First-principles data

Q: What does PBEsol give for Cl on Al's site in IrAl [Pm-3m] (remark: not checked against measurements; may not be converged with the cell's size)?
A: The formation energy relative to the most stable Cl site in the extreme Ir-rich limit, where a native defect has zero formation energy is 0.10 eV, the formation energy relative to the most stable Cl site in the extreme Al-rich limit, where a native defect has zero formation energy is 0.44 eV and the defect formation energy relative to the lowest-energy Cl site, with chemical potentials halfway between their extremes is 0.27 eV.

Q: What does r2SCAN give for off-center Cl on the Ca site in CaSi [Cmcm] (remark: not checked against measurements)?
A: The formation energy relative to the most stable Cl site in the extreme Ca-rich limit, where a native defect has zero formation energy is 4.39 eV, the formation energy relative to the most stable Cl site in the extreme Si-rich limit, where a native defect has zero formation energy is 0.00 eV and the defect formation energy relative to the lowest-energy Cl site, with chemical potentials halfway between their extremes is 1.81 eV.